{"formula": "one oxygen atom introduced into the amorphous Ni₅₀Zr₅₀ structure", "case": "in one cell, at the highest saddle of the easiest endless path, with nearby atoms Ni 1.99, Zr 2.08, Zr 2.21, Zr 2.46, Zr 2.50 Å away", "xc": "DFT (r2SCAN)", "remark": "a learned potential made the glass", "imaginary vibrational frequency of O in the fixed host (lowest of three modes) [cm⁻¹]": 173, "vibrational frequency of O in the fixed host (middle of three modes) [cm⁻¹]": 234, "vibrational frequency of O in the fixed host (highest of three modes) [cm⁻¹]": 482}